Calculated properties

Q: What does one-shot HSE06 on r²SCAN+rVV10 orbitals and geometries give for a substrate-free Hf0.5Zr0.5O2 film with a thickness of 6 cation layers, cut parallel to the (001) plane of the polar Pca21 crystal (polar c axis, alternating Hf and Zr planes, 1×2 supercell, 1 OH⁻ adsorbed on the positive surface and 1 H⁺ on the negative surface per 53 Å² cell) (remark: this method missed its lab check; sensitive to the arrangement of H; the k-mesh can miss a band edge)?
A: The ionization energy from the bulk VBM at the positive polar surface is 8.82 eV and the ionisation energy from the bulk band edge (polarisation's negative face) is 7.78 eV.

Task: estimate the HSE06 on r²SCAN+rVV10 geometries result for a substrate-free ZrO2 film 8 cation layers thick, cut parallel to the (112) plane of the tetragonal P42/nmc crystal (3 O replaced with 3 NH per face per 37 Å² surface unit cell, indices based on a 3.6 × 3.6 × 5.2 Å unit cell) (remark: not checked against measurements; sensitive to the arrangement of H; the k-mesh can miss a band edge).
Answer: E_vac − E_VBM averaged over both surfaces 5.20 eV, χ (mean of both faces) 0.88 eV and theoretical bandgap energy (counting any surface states) 4.32 eV